{"compound": "monoclinic AlNbO4", "space_group": "C2/m", "method": "r²SCAN+D4", "remark": "without LO-TO splitting", "top zone-centre optical mode [cm-1]": 941}
{"compound": "tetragonal LaPd2P2", "space_group": "I4/mmm, tetragonal", "method": "r2SCAN meta-GGA", "line resistivity at 8 nm linewidth and 300 K (square cross-section, r2SCAN) [μΩ·cm]": 34.9}
{"compound": "hexagonal Fe3GeTe2", "space_group": "P6_3/mmc, hexagonal", "measured": "density = 7.3 g/cm³ (hexagonal, calculated from X-ray cell)", "method": "DFT (PBE)", "ρ_calc [g/cm³]": 6.75, "E_hull (compound itself excluded from the hull) [meV/atom]": 21, "cohesion energy [eV atom⁻¹]": 4.01, "N(EF) [per eV per atom]": 0.54}
{"compound": "orthorhombic BaSrO2", "space_group": "Pmmn, orthorhombic", "method": "r2SCAN meta-GGA", "lightest principal electron mass [m_0]": 0.40, "effective electron mass mn* in the direction of largest mass [m_0]": 0.90, "DOS effective mass of electrons mde [m_0]": 0.68, "energy of the next band above the CBM at the same k-point, relative to the CBM [eV]": 1.43, "closest approach in energy of the next band to the lowest conduction band in the vicinity of the CBM [eV]": 0.00, "absolute CBM offset between spin channels [eV]": 0.00}
{"compound": "tetragonal CuGaBr4", "space_group": "P-42c, tetragonal", "method": "r2SCAN meta-GGA", "ion-clamped dielectric constant": 3.72, "lowest optical phonon frequency [cm-1]": 42, "maximum zone-center phonon frequency with LO-TO splitting [cm-1]": 277, "Cu Einstein frequency (other atoms held fixed) [cm-1]": 108}
{"compound": "tetragonal Th2MgSi2", "space_group": "P4/mbm, tetragonal", "method": "DFT (PBEsol)", "calculated band gap [eV]": 0.00}
{"compound": "cubic Rb2LiYF6", "space_group": "Fm-3m, cubic", "method": "r2SCAN meta-GGA", "ion-clamped dielectric constant": 2.17, "frequency of the lowest Γ-point optical mode [cm-1]": 76, "maximum zone-center phonon frequency with LO-TO splitting [cm-1]": 487, "average frequency ω_avg of the polar lattice vibrations [cm-1]": 141}
{"compound": "RbNbOCl4", "space_group": "C2", "method": "a calculation of effective masses (r²SCAN on HSE06+D3's structure, without spin-orbit coupling)", "avg. mh* [m_0]": 3.86, "DOS effective mass of electrons mde [m_0]": 3.23, "lightest principal electron mass [m_0]": 1.14, "effective electron mass mn* in the direction of largest mass [m_0]": 9.99, "energy of the next band above the CBM at the same k-point, relative to the CBM [eV]": 0.83, "m*_DOS,h [m_0]": 11.56}
{"compound": "tetragonal Ni3BeH", "space_group": "P4/mmm, tetragonal", "method": "r2SCAN meta-GGA", "average volume per atom [A^3/atom]": 8.1}
{"compound": "cubic KZnF3", "measured": "density = 4.024 g/cm³ (cubic perovskite, 295 K, X-ray density)", "method": "r²SCAN+rVV10", "ρ_calc [g/cm³]": 4.11, "E_hull (compound itself excluded from the hull) [meV/atom]": -25, "cohesion energy [eV atom⁻¹]": 3.93}
{"compound": "orthorhombic Li3(CN2)(N3)", "space_group": "Cmme, orthorhombic", "method": "r2SCAN meta-GGA", "ΔEf [eV atom⁻¹]": -0.46}
{"compound": "orthorhombic CsYMgTe3", "space_group": "Cmcm, orthorhombic", "method": "HSE06 hybrid DFT", "calculated band gap [eV]": 2.48}
{"compound": "monoclinic SiAsH", "space_group": "P2_1/m, monoclinic", "method": "HSE06+D3", "magnetic moment [Bohr magnetons per atom]": 0.00}
{"compound": "cubic BaCrH3", "space_group": "Pm-3m, cubic", "method": "r²SCAN+rVV10", "average volume per atom [A^3/atom]": 13.4}
{"compound": "cubic PbSn5N8", "space_group": "F-43m, cubic", "method": "HSE06 hybrid DFT", "ΔEf [eV atom⁻¹]": 0.36}
{"compound": "KCuH3", "space_group": "Pm-3m", "method": "r2SCAN meta-GGA", "magnetic moment [Bohr magnetons per atom]": 0.00}
{"compound": "TlCaCl3", "space_group": "Pnma", "method": "r2SCAN meta-GGA", "magnetic moment [Bohr magnetons per atom]": 0.00}
{"compound": "ScZr3Fe8", "space_group": "R3m", "method": "r²SCAN, from the Fermi surface", "average Drude plasma frequency [eV]": 3.34}
{"compound": "tetragonal RbBa2AgO4", "space_group": "I4/mmm, tetragonal", "method": "r²SCAN+rVV10", "magnetic moment [Bohr magnetons per atom]": 0.00}
{"compound": "cubic LaAgPb", "space_group": "F-43m, cubic", "method": "r2SCAN meta-GGA", "average volume per atom [A^3/atom]": 29.2}
{"compound": "monoclinic Na2Ca5I12", "space_group": "C2/m, monoclinic", "method": "r2SCAN meta-GGA", "average volume per atom [A^3/atom]": 41.3}
{"compound": "tetragonal Li2PtH4", "space_group": "P4/mmm, tetragonal", "method": "r²SCAN+rVV10", "ρ_calc [g/cm³]": 5.53, "E_hull (compound itself excluded from the hull) [meV/atom]": -16, "cohesion energy [eV atom⁻¹]": 3.15, "N(EF) [per eV per atom]": 0.05}
{"compound": "orthorhombic YAcO2Te", "space_group": "Cmcm, orthorhombic", "method": "HSE06 hybrid DFT", "ΔEf [eV atom⁻¹]": -3.12}
{"compound": "BiBr2Cl", "space_group": "Cmcm", "method": "the Wannier-Mott model (on r²SCAN's masses and permittivity)", "exciton radius in the hydrogenic Wannier-Mott model [Å]": 9.4, "Wannier-Mott exciton binding energy [eV]": 0.132}
{"compound": "monoclinic LiCuS4", "space_group": "P2/m, monoclinic", "method": "r2SCAN meta-GGA", "ΔEf [eV atom⁻¹]": -0.43}
{"compound": "trigonal BaSrCaO3", "space_group": "P3m1, trigonal", "method": "r²SCAN+rVV10", "ΔEf [eV atom⁻¹]": -2.99}
{"compound": "monoclinic Ba2Cd2As3", "space_group": "C2/m, monoclinic", "method": "r²SCAN+rVV10", "conduction-band effective mass [m_0]": 0.30}
{"compound": "cubic Cs2Ti2O5", "space_group": "P-43m, cubic", "method": "r²SCAN+rVV10", "magnetic moment [Bohr magnetons per atom]": 0.00}
{"compound": "hexagonal CaAl2As2", "space_group": "P6_3/mmc, hexagonal", "method": "DD-RSH-CAM with spin-orbit coupling", "calculated DD-RSH-CAM minimum direct gap minus fundamental gap [eV]": 1.07}
{"compound": "trigonal CaGe2Br6", "space_group": "P-31m, trigonal", "method": "r²SCAN+rVV10", "calculated Eg (direct) [eV]": 2.96}
{"compound": "tetragonal Sc2Ir5GaSi2", "space_group": "P4/mbm, tetragonal", "method": "r2SCAN meta-GGA", "magnetic moment [Bohr magnetons per atom]": 0.00}
{"compound": "orthorhombic AlOI", "space_group": "Pmmn, orthorhombic", "method": "HSE06 hybrid DFT", "calculated Eg (direct) [eV]": 3.09}